Simulation summary

At the RPBE level, Li3Ni2Zn8 (No. 217) (remark: −1.09 eV on another face) shows an E_ads of OH (RPBE) of -0.71 eV. According to DFT-HSE06, K3Y3AgMg3CdAlSe5S7 (No. 1) has a calculated bandgap of 2.9 eV. According to DFT-r2SCAN, NaBi12O20 (No. 197) (remark: the magnetic order is undecided) has a maximum local moment m_max of 0.17 μB, a magnetisation μ0M of 0.06 T, a magnitude of the spin polarisation of the Fermi-level density of states of 66 % and a min(E_non-FM) − EFM of 2 meV per magnetic atom. According to DFT-r2SCAN, W17Re12 (No. 217) has a magnetic moment per atom of 0.0 Bohr magnetons per atom.